Simulation summary

beta-Si3N4 in P63/m, Hf on Si's site next to P on Si's site, charge -1, atom: P with 3 N at 1.62 to 1.71 Å and 2 Si at 2.47 Å, part of the defect by HSE06 ΔSCF on r2SCAN geometries (remark: such values missed their lab check, which had only other elements) -> core-level P 2p binding-energy shift (relative to P on Si's site at charge +1) -3.78 eV
zinc-blende InP in F-43m, N on P's site next to P on In's site, charge 0, atom: P with 3 P at 2.26 Å, part of the defect by r2SCAN ΔSCF (remark: such values missed their lab check, which had only other elements; one k-point can split like atoms by about 0.3 eV) -> core-level P 2p binding-energy shift (relative to the perfect crystal) 1.79 eV, initial-state part of the P 2p shift (relative to the perfect crystal) 1.52 eV, final-state (screening) part of the P 2p shift (relative to the perfect crystal) 0.27 eV
zinc blende GaP, Re_Ga, charge 0, atom: P with 1 Re at 2.29 Å and 3 Ga at 2.38 to 2.39 Å, 2.3 Å from the defect by PBEsol ΔSCF on r2SCAN geometries (remark: such values missed their lab check, which had only other elements; one k-point can split like atoms by about 0.3 eV) -> core-level P 2p binding-energy shift (relative to the perfect crystal) 0.07 eV
alpha-quartz GeO2 in P3121, P on Ge's site next to a vacancy of Ge, charge -1, atom: P with 4 O at 1.47 to 1.60 Å, part of the defect by PBEsol ΔSCF on r2SCAN geometries (remark: such values missed their lab check, which had only other elements) -> core-level P 2p binding-energy shift (relative to P on Ge's site at charge +1) -2.76 eV
In-terminated InP(001) capped with Al2O3, P atom (bonded to 4 In at 2.60 to 2.69 Å; 2.6 Å from the defect's centre; 1.6 Å into the InP from the interface) at an In dangling bond (backed by two P and one O) (charge +1; 0.6 Å into the InP from the interface) in a stack by PBEsol ΔSCF on HSE06 geometries (remark: atoms' shifts narrowly missed their lab check; one small model of the interface; the defect has rebonded away from its first site) -> core-level P 2p binding-energy shift (relative to the mean line inside the InP without the defect) 0.49 eV, initial-state part of the P 2p shift (relative to the mean line inside the InP without the defect) 0.58 eV, final-state (screening) part of the P 2p shift (relative to the mean line inside the InP without the defect) -0.09 eV